A C atom (bonded to H and 2 O, and to N of the surface) of intact adsorbed HCOOH on pristine β-Si3N4(0001) (surface concentration Γ = 0.67 nm⁻²) was studied in PBEsol ΔSCF on r²SCAN+rVV10 geometries (remark: its lab check passed, but had no case like this; the surface is metastable, as it has a lower form; at best metastable, as a reacted form is lower), where its binding energy E_b of the carbon 1s level with respect to the vacuum level of the surface without adsorbates (calibrated to one measured line) equals 294.47 eV.
The reaction GeH3SiH3(g) → GeH3* + SiH3* (dissociative adsorption) at the two atoms of one dimer (bare Si and bare Si) on silicon (001)-2x1 passivated with hydrogen except at the sites involved (A_cell = 2.36 nm²) was studied in transition-state theory on HSE06-D3(BJ)//r²SCAN+rVV10 (remark: r2SCAN+rVV10 missed its lab check on barriers; a lower path may exist), where its log10 of the pseudo-first-order rate constant (s⁻¹) for reaction of a free site with the gas at 1 Torr and 400 °C equals -0.1, its log10 of the pseudo-first-order rate constant (s⁻¹) for reaction of a free site with the gas at 1 Torr and 600 °C equals 0.4, its log10 of the pseudo-first-order rate constant (s⁻¹) for reaction of a free site with the gas at 1 Torr and 800 °C equals 0.7, its log10 of the pseudo-first-order rate constant (s⁻¹) for reaction of a free site with the gas at 1 Torr and 1000 °C equals 1.0, its log_10 k(400 °C) for barrier crossing by the adsorbed reactant (k in s⁻¹) equals 6.0 and its log_10 k(600 °C) for barrier crossing by the adsorbed reactant (k in s⁻¹) equals 7.5.
Within RPBE//rev-vdW-DF2, AlI adsorbed on θ-CuAl2(101) (Al/Cu-terminated) (remark: the same calculation in rev-vdW-DF2 missed its lab check) is found to have an adsorption energy E_ads (negative = bound) of -1.74 eV and a formation energy E_f with respect to solid aluminum and gaseous HI and H2 of -1.34 eV.
An Al atom (in CH3AlClO3; bonded to C and Cl, and to 2 O of the surface) of the adsorbed product of the step O-AlMeCl* + O3 → O-AlCl(CH2-OOOH)* (earlier: AlMe2Cl monomer binds at O-H and loses Me as CH4) on α-cristobalite SiO2(101) with 4.9 single silanols per nm² (coverage 0.61 per nm²) was studied in PBEsol ΔSCF on r²SCAN+rVV10 geometries (remark: not checked against measurements; the product may have lower forms), where its Al 2p3/2 binding energy shift relative to Al bonded to 2 C and Cl in gas-phase AlMe2Cl equals -0.33 eV.
splitting of chemisorbed CH2CH into adsorbed C2H2 and a hydrogen adatom on Al-terminated Ni2Al3(10-11) was studied in optB88-vdW//rev-vdW-DF2 (remark: the same calculation in rev-vdW-DF2 missed its lab check), where its reaction barrier measured from the adsorbed reactant equals 0.61 eV.
The ligand transfer F* + Al(CH3)3 → CH3* + AlF(CH3)2, which hands CH3 to a top Hf atom (originally bonded to 5 F and 3 O; already with 1 CH3 in place of as many F) on fluorinated m-HfO2(-111), F areal density 18.3 × 10¹⁴ cm⁻² (1.31 nm² slab cell) was studied in ωB97M-V//r²SCAN+rVV10 (remark: r2SCAN+rVV10 missed its lab check on barriers; a higher saddle may lie on the way; a surface atom is also pulled from its site; the product has a lower form; the starting surface has a lower form; the surface is metastable, as it has a lower form), where its overall barrier including desorption (largest rise from any state to a later one) equals 2.65 eV.
cubic BN (F-43m) with a 1.56% Si fraction on the B sublattice (1.3×10²¹ cm⁻³) (neutral dopants in a periodic supercell, undoped r2SCAN lattice parameters, without SOC) was studied in LAK on r²SCAN geometries (remark: not checked against measurements), where its Fermi level referenced to the CBM in the charged, jellium-compensated undoped cell with as many conduction electrons equals 0.468 eV.
The band of the Si-H stretch of SiH bonded to three Rh (one mode per cell) at the reacting site after the step SiH2Cl* → SiH2* + Cl* (earlier: SiH2Cl2 dissociates at its bond to Cl) on bare Rh(111) (1.0 nm² cell) was studied in r²SCAN+rVV10 (remark: such values missed their lab check in r2SCAN+rVV10; the product may have lower forms), where its harmonic vibrational wavenumber ν̃ equals 2160 cm-1, its fundamental frequency in the Morse oscillator model equals 2078 cm-1 and its harmonic wavenumber ν̃ of the deuterated analogue (D instead of H) equals 1557 cm-1.
A complex of a Cl atom occupying an O lattice site and a Sr atom occupying a Zr lattice site in m-zirconia (charge -2, spin 1/2, on the O site with 3 Zr at a mean 2.09 Å, about C1 symmetry, nucleus: Zr with 6 O at 2.03 to 2.30 Å and 1 Cl at 2.49 Å, with the most spin) was studied in HSE (remark: hardly checked against measurements for such a metal; the orbital term is left out, and may be large; the isotropic part lacks core polarization), where its ⁹¹Zr dipolar hyperfine term T (A∥ = a_iso + 2T) equals 10.0 MHz.
Within HSE, nitrogen vacancy near the a-Al2O3/a-Si3N4 interface (0.3 Å into the amorphous Si3N4 from interface 1, total charge +1, reaction: among the atoms of the N vacancy + H2, a step that breaks Si-Si, Al-O, Al-O and H-H and forms Si-H, Si-H, Al-O and Al-H) (remark: one path at one site in one model; not checked against measurements) is found to have a reaction energy, ΔE of -0.49 eV.
Within RPBE on rescaled r²SCAN geometries, the N interstitial in ditungsten carbide (P-31m) (other low-energy N position, neighbour shell 6 W/1 C, with host C displaced from ideal sites, 2.02 Å from the nearest ideal W site) (remark: not checked against measurements; the lowest interstitial has a host atom off its site, which may take a high barrier to reach) is found to have an energy relative to r2SCAN's most stable site (N next to 6 W, host C displaced off the lattice sites), without zero-point energy of 0.03 eV.
Within HSE, substitutional C on an O site with added F near the amorphous Al2O3/amorphous InGaZnO4 interface (d_int = 1.2 Å (in a-InGaZnO4, from interface #1)) (remark: one site in one model; includes a wider rearrangement of the stack; the defect moves or rebonds away from this site; its depth differs with its charge; not checked against measurements) is found to have a detachment energy of fluorine as a free atom, with the charge state staying at +1 of 4.02 eV.
Within harmonic transition-state theory on rev-vdW-DF2, the reaction CH2CHCHCH2* → CH2CHCHCH* + H* on Hf/N-terminated HfN(100) (remark: this method missed its lab check on barriers) is found to have a log10 of the forward rate constant in s⁻¹ at 200 °C of -3.4, a log10 of the forward rate constant in s⁻¹ at 300 °C of -0.4, a log10 of the forward rate constant in s⁻¹ at 400 °C of 1.6, a lg(k_rev/s⁻¹) at 300 °C, site-normalised, unit coverages of 5.4 and a log10 of the fraction of gas-phase collisions with the surface that lead to reaction at 300 °C of 0.0.
Al on Ti's site in rutile TiO2 (P42/mnm) (net spin 2 μB at charge +1 and 1 μB at charge 0) was studied in HISS + one-dimensional multiphonon theory with HSE06 coupling (remark: depends on the cell's size; from an extrapolated curve; other routes probably dominate; such values missed their lab check badly, and real capture can be far faster), where its electron capture cross section by direct multiphonon emission at 300 K for the defect in charge state +1 equals 2e-24 cm².
Within r²SCAN ΔSCF on HSE06 geometries, a Zn atom (bonded to 4 O at 1.93 to 2.12 Å; 1.9 Å from the defect's centre; 2.1 Å into the amorphous InGaZnO4 from the interface) at N on O's site with added H (charge +5; spin moment 1 μB; 0.9 Å into the amorphous InGaZnO4 from the interface) in a stack of amorphous SiO2 on amorphous InGaZnO4 (model 2) (remark: atoms' shifts narrowly missed their lab check; one small model of the interface; the mean of any spin-split line; includes a wider rearrangement of the stack; an unsure alignment; atoms move off their sites) is found to have a Zn 2p core-level shift (CLS) referenced to the same atom in the defect-free cell of 1.49 eV.
Within LAK on r²SCAN geometries, an O atom (bonded to 1 In and 2 Ga; 2.97 Å from the defect) at an O vacancy (charge +2; the missing O was bonded to 1 In and 2 Ga; nearest metals Ga at 2.1 Å, Ga at 2.4 Å, In at 2.5 Å, Ga at 3.6 Å and Ga at 3.6 Å) in a-In-Ga-O (cation ratio In:Ga = 1:5) (remark: such values missed their lab check; a learned potential made the glass; includes a lasting rearrangement of the glass; the sign means little, as η is near 1) is found to have a ¹⁷O quadrupole coupling constant (C_Q) of 5.39 MHz.